Computed values

bare (0001) face of ruthenium, reaction Mn(EtCp)2 → Mn(EtCp)* + EtCp* (Mn(EtCp)2 = bis(ethylcyclopentadienyl)manganese), 1.01 nm² cell | RPBE//r2SCAN+rVV10 (remark: r2SCAN+rVV10 missed its lab check on barriers; crowded by its periodic images; from a constrained structure, not a true saddle; the adsorbed molecule has a nearly broken bond) | activation barrier from the adsorbed state 0.79 eV
non-crystalline HfO₂ with an areal fluorine density of 6.7 atoms nm⁻², reaction F* + Hf(MeCp)2Me(OMe) → Me* + Hf(MeCp)2F(OMe) (Hf(MeCp)2Me(OMe) = methoxo(methyl)bis(methylcyclopentadienyl)hafnium), 1.19 nm² cell | HSE06-D3(BJ)//r2SCAN+rVV10 (remark: not checked against measurements; one patch of a glass that a learned potential made; the slab has a lower form) | reaction energy with the products still adsorbed, referenced to the separated reactants -1.35 eV | reaction energy to the fully separated products, referenced to the separated reactants 0.13 eV | byproduct desorption energy, E_des 1.48 eV